Simulation summary

[a mean-field microkinetic model on r²SCAN+rVV10//rev-vdW-DF2 (worse than guessing on published processes)] ruthenium thermal ALD on the Ru(10-11) surface by alternating Ru(CHD)(CO)3 and H2O pulses, doses: 10 Pa for 2 s then 100 Pa for 10 s, with 5 s purges, chd: 1,3-cyclohexadiene (remark: this model missed its lab check; the precursor already loosens a ligand as it lands; the model has no sink for the precursor's carbon, so any that stays limits growth): minimum ALD-window substrate temperature (50–400 °C scanned) = 75 °C
[a mean-field microkinetic model on optB88-vdW//rev-vdW-DF2 (worse than guessing on published processes)] thermal ALD recipe for Cu on Cu(111) (Cu(acac)2 dose, purge, N2O dose, purge), doses: 10 Pa for 2 s then 100 Pa for 10 s, with 5 s purges, acac: acetylacetonate (remark: this model missed its lab check; the precursor already loosens a ligand as it lands; the model has no sink for the precursor's carbon, so any that stays limits growth; saturation is unsure, as dense layers rebuild the surface): minimum ALD-window substrate temperature (50–400 °C scanned) = 300 °C
[a mean-field microkinetic model on r²SCAN+rVV10//rev-vdW-DF2 (worse than guessing on published processes)] thermal ALD of molybdenum films on Mo(111) from MoO2Cl2, with CH3OH as the second reactant, doses: 10 Pa for 2 s then 100 Pa for 10 s, with 5 s purges (remark: this model missed its lab check): minimum ALD-window substrate temperature (50–400 °C scanned) = 275 °C, highest temperature of the ALD window, scanned from 50 to 400 °C = 400 °C
[a mean-field microkinetic model on optB88-vdW//rev-vdW-DF2 (worse than guessing on published processes)] thermal ALD of nickel films on Ni(111) from NiCl2, with NH3 as the second reactant, doses: 10 Pa for 2 s then 100 Pa for 10 s, with 5 s purges (remark: this model missed its lab check; growth may be false or begin too cold, as the functionals may put it too far downhill; saturation is unsure, as dense layers rebuild the surface): minimum ALD-window substrate temperature (50–400 °C scanned) = 275 °C, highest temperature of the ALD window, scanned from 50 to 400 °C = 375 °C
[a mean-field microkinetic model on r²SCAN+rVV10//rev-vdW-DF2 (worse than guessing on published processes)] thermal Rh ALD on Rh(211) (Rh(hfac)(CO)2/purge/HCOOH/purge), doses: 10 Pa for 2 s then 100 Pa for 10 s, with 5 s purges, hfac: hexafluoroacetylacetonate (remark: this model missed its lab check; every site acts as a step edge in the model; the precursor already loosens a ligand as it lands; the model has no sink for the precursor's carbon, so any that stays limits growth; the slab's lower magnetic state isn't used): minimum ALD-window substrate temperature (50–400 °C scanned) = 375 °C
[a mean-field microkinetic model on optB88-vdW//rev-vdW-DF2 (worse than guessing on published processes)] Co on Co(0001) by thermal ALD, Co(EtCp)2 pulse then H2O pulse, doses: 10 Pa for 2 s then 100 Pa for 10 s, with 5 s purges (remark: this model missed its lab check; the model has no sink for the precursor's carbon, so any that stays limits growth; saturation is unsure, as dense layers rebuild the surface): minimum ALD-window substrate temperature (50–400 °C scanned) = 300 °C
[a mean-field microkinetic model on r²SCAN+rVV10//rev-vdW-DF2 (worse than guessing on published processes)] thermal ALD of Ir on Ir(100) from Ir(C2H4)2(acac), then O3, then H2, doses: 10 Pa for 2 s then 100 Pa for 10 s then 100 Pa for 10 s, with 5 s purges, acac: acetylacetonate (remark: this model missed its lab check; the precursor already loosens a ligand as it lands; the model has no sink for the precursor's carbon, so any that stays limits growth; near this end, the cycles swing, perhaps falsely, and their mean is taken): minimum ALD-window substrate temperature (50–400 °C scanned) = 100 °C